Calculations on the interface between Mo3Al and a-Al2O3 with r2SCAN with HSE06 band edges (remark: a learned potential made the glass; doubtful) yield a hole Schottky barrier of 4.51 eV.
With r2SCAN with hybrid band edges, we obtain for an a-SnO2/gallium nitride gate stack (remark: a learned potential made the glass) a ΔEv (hole barrier) of 0.924 eV.
Calculations on the interface between Ba3Ca and a-ZrO2 with r2SCAN with HSE06 band edges (remark: a learned potential made the glass; doubtful) yield a hole Schottky barrier of 4.34 eV.
Calculations on the interface between Pb3Mo and a-SiO2 with r2SCAN with HSE06 band edges (remark: a learned potential made the glass; doubtful) yield a hole Schottky barrier of 5.36 eV.